{"compound": "WC", "space_group": "P-6m2", "system": "WC-type structure, in shear on (10-10) along [0001], other stresses relaxed", "method": "r²SCAN", "energy increase ΔE relative to the unsheared crystal at 1.4% shear strain [meV atom⁻¹]": 2.0, "energy increase ΔE relative to the unsheared crystal at 3.5% shear strain [meV atom⁻¹]": 12.6, "energy increase ΔE relative to the unsheared crystal at 7% shear strain [meV atom⁻¹]": 49.4, "energy increase ΔE relative to the unsheared crystal at 10.5% shear strain [meV atom⁻¹]": 107.6, "energy increase ΔE relative to the unsheared crystal at 12.2% shear strain [meV atom⁻¹]": 142.9, "energy increase ΔE relative to the unsheared crystal at 14% shear strain [meV atom⁻¹]": 180.6}
{"compound": "HfSi2 (hafnium disilicide)", "space_group": "#63", "system": "C49 structure, axes c < a < b, in tension along [001], other stresses relaxed", "method": "r²SCAN", "remark": "past the first instability in r2SCAN", "strain energy at 12.5% tensile strain [meV atom⁻¹]": 146.0, "strain energy at 15% tensile strain [meV atom⁻¹]": 196.5, "strain energy at 17.5% tensile strain [meV atom⁻¹]": 252.7, "strain energy at 20% tensile strain [meV atom⁻¹]": 313.1, "strain energy at 22.5% tensile strain [meV atom⁻¹]": 376.0, "strain energy at 25% tensile strain [meV atom⁻¹]": 440.1}
{"compound": "IrAl3", "space_group": "#194", "system": "Na3As-type, (11-20)[1-100] shear, other stress components relaxed", "method": "r²SCAN", "energy increase ΔE relative to the unsheared crystal at 1.4% shear strain [meV atom⁻¹]": 0.4, "energy increase ΔE relative to the unsheared crystal at 3.5% shear strain [meV atom⁻¹]": 2.4, "energy increase ΔE relative to the unsheared crystal at 7% shear strain [meV atom⁻¹]": 10.9, "energy increase ΔE relative to the unsheared crystal at 10.5% shear strain [meV atom⁻¹]": 24.9, "energy increase ΔE relative to the unsheared crystal at 14% shear strain [meV atom⁻¹]": 44.1, "energy increase ΔE relative to the unsheared crystal at 17.5% shear strain [meV atom⁻¹]": 69.1}
{"compound": "SiO2", "space_group": "P42/mnm", "system": "rutile-type structure, in tension along [100], other stresses relaxed", "method": "r²SCAN", "remark": "past the first instability in r2SCAN", "strain energy at 12.5% tensile strain [meV atom⁻¹]": 107.1, "strain energy at 15% tensile strain [meV atom⁻¹]": 145.6, "strain energy at 17.5% tensile strain [meV atom⁻¹]": 186.2, "strain energy at 20% tensile strain [meV atom⁻¹]": 227.6, "strain energy at 22.5% tensile strain [meV atom⁻¹]": 268.6, "strain energy at 25% tensile strain [meV atom⁻¹]": 308.6}
{"compound": "LiTaO3 (lithium tantalate)", "space_group": "#161", "system": "LiNbO3 prototype, isotropic in-plane tensile strain in (0001), out-of-plane dimension relaxed", "method": "r²SCAN", "remark": "the structure may change to another form before the highest stress; past the first instability in r2SCAN", "strain energy at 10.5% biaxial strain [meV atom⁻¹]": 125.5, "strain energy at 11% biaxial strain [meV atom⁻¹]": 134.0, "strain energy at 11.5% biaxial strain [meV atom⁻¹]": 143.4, "strain energy at 12% biaxial strain [meV atom⁻¹]": 152.7, "strain energy at 12.2% biaxial strain [meV atom⁻¹]": 157.5, "strain energy at 12.5% biaxial strain [meV atom⁻¹]": 162.5}
{"compound": "Pd2Al3", "space_group": "#164", "system": "Ni2Al3-type (D5₁₃), [10-10] uniaxial-stress tension", "method": "r²SCAN", "strain energy at 1% tensile strain [meV atom⁻¹]": 0.9, "strain energy at 2.5% tensile strain [meV atom⁻¹]": 5.5, "strain energy at 5% tensile strain [meV atom⁻¹]": 20.2, "strain energy at 7.5% tensile strain [meV atom⁻¹]": 42.2, "strain energy at 10% tensile strain [meV atom⁻¹]": 69.6, "strain energy at 12.5% tensile strain [meV atom⁻¹]": 100.6}
{"compound": "Ge", "space_group": "Fd-3m", "system": "ordered alloy with Se on 1 of 16 Ge sites, neutral Ge15Se cell of symmetry F-43m, in shear on (111) along [11-2], other stresses relaxed", "method": "r²SCAN", "remark": "past the peak, where the crystal may have given way", "energy increase ΔE relative to the unsheared crystal at 36.8% shear strain [meV atom⁻¹]": 155.5}
{"compound": "Be (beryllium)", "space_group": "#194", "system": "stretched along [2-1-10], otherwise unconstrained", "method": "r²SCAN", "strain energy at 1% tensile strain [meV atom⁻¹]": 0.8, "strain energy at 2.5% tensile strain [meV atom⁻¹]": 4.6, "strain energy at 5% tensile strain [meV atom⁻¹]": 17.1, "strain energy at 7.5% tensile strain [meV atom⁻¹]": 35.5, "strain energy at 10% tensile strain [meV atom⁻¹]": 58.2, "strain energy at 12.5% tensile strain [meV atom⁻¹]": 83.2}
{"compound": "Sn (tin)", "space_group": "#141", "system": "A5 (β-Sn) structure, shear system (110)[001], other stress components free to relax", "method": "r²SCAN", "energy increase ΔE relative to the unsheared crystal at 1.4% shear strain [meV atom⁻¹]": 0.5, "energy increase ΔE relative to the unsheared crystal at 3.5% shear strain [meV atom⁻¹]": 2.9, "energy increase ΔE relative to the unsheared crystal at 7% shear strain [meV atom⁻¹]": 11.1}
{"compound": "Cu (copper)", "space_group": "#225", "system": "ordered alloy formed by replacing 1 out of every 16 Cu atoms with Li, neutral Cu15Li cell of space group Im-3m, uniaxial tension along [110], other stress components relaxed", "method": "r²SCAN", "strain energy at 8.8% tensile strain [meV atom⁻¹]": 22.0, "strain energy at 10% tensile strain [meV atom⁻¹]": 25.8}
{"compound": "CdSe (cadmium selenide)", "space_group": "#186", "system": "wurtzite, uniaxial tension along [2-1-10], all other stress components relaxed", "method": "r²SCAN", "strain energy at 15% tensile strain [meV atom⁻¹]": 64.3, "strain energy at 17.5% tensile strain [meV atom⁻¹]": 82.3, "strain energy at 20% tensile strain [meV atom⁻¹]": 100.8, "strain energy at 21.4% tensile strain [meV atom⁻¹]": 111.2, "strain energy at 22% tensile strain [meV atom⁻¹]": 115.9, "strain energy at 22.5% tensile strain [meV atom⁻¹]": 119.1}
{"compound": "V2AlC (vanadium aluminum carbide)", "space_group": "#194", "system": "MAX phase, shear on the (0001) plane in the [1-100] direction, all other stress components relaxed", "method": "r²SCAN", "energy increase ΔE relative to the unsheared crystal at 13.1% shear strain [meV atom⁻¹]": 87.4, "energy increase ΔE relative to the unsheared crystal at 14% shear strain [meV atom⁻¹]": 96.2}
{"compound": "NbN (niobium nitride)", "space_group": "#225", "system": "under equibiaxial tensile strain in the (100) plane, relaxed along the normal", "method": "r²SCAN", "remark": "in r2SCAN the structure is unstable, or nearly so, even before it's strained", "strain energy at 12% biaxial strain [meV atom⁻¹]": 448.5, "strain energy at 14% biaxial strain [meV atom⁻¹]": 561.9, "strain energy at 16% biaxial strain [meV atom⁻¹]": 676.4, "strain energy at 18% biaxial strain [meV atom⁻¹]": 789.4}
{"compound": "WSe2 (tungsten diselenide)", "space_group": "#194", "system": "2H structure, (0001)[2-1-10] shear strain applied, other strain components free to relax", "method": "r²SCAN+rVV10", "energy increase ΔE relative to the unsheared crystal at 8.8% shear strain [meV atom⁻¹]": 5.5, "energy increase ΔE relative to the unsheared crystal at 10.5% shear strain [meV atom⁻¹]": 6.8}
{"compound": "MoP (molybdenum phosphide)", "space_group": "#187", "system": "WC-type, (0001)[2-1-10] shear, other stress components relaxed", "method": "r²SCAN", "energy increase ΔE relative to the unsheared crystal at 21% shear strain [meV atom⁻¹]": 294.2}